DFT results

crystal  space group  functional  remark  ΔH_f [eV per atom]
HfZr2Se6  P-3m1  DFT (PBEsol)  -  -1.0
Ir5NiCu4  P3m1  DFT (PBEsol)  -  0.1
Pt5Ni7  Pmmm  DFT (r2SCAN)  doubtful: it includes the strain energy of another functional's geometry  -0.1
C13H9BrN2O2S  P2_1/c  optPBE-vdW  doubtful: it includes the strain energy of another functional's geometry  -0.1
VTi2S2Se4  P3m1  HSE06+D3(BJ)  doubtful: it includes the strain energy of another functional's geometry  -1.1
Ti3Te4  C2/m  r²SCAN-L  doubtful: it includes the strain energy of another functional's geometry  -0.8
BaAuZn2Ge  I4mm  DFT (PBEsol)  -  -0.5
TiPt3  Pmmn  SOGGA  -  -0.8
CuAsSeTe  R-3m  r²SCAN+D3(BJ)  -  0.0
PbCrS2  P4/nmm  DFT (PBEsol)  -  -0.4
C18H15BrF3NO  P1  rVV10  doubtful: the cell isn't fully relaxed  -0.3
TaW3Te8  P-6m2  DFT (r2SCAN)  doubtful: it includes the strain energy of another functional's geometry  -0.2
Sn2GeC  I-42d  BEEF-vdW  -  0.5
In6As5Sb  P3m1  DFT (PBEsol)  -  -0.2
Ge3Si8C  P3m1  DFT-LDA  doubtful: it includes the strain energy of another functional's geometry  0.2
MgTiRh4Zn2  I-4m2  optB86b-vdW  doubtful: it includes the strain energy of another functional's geometry  -0.6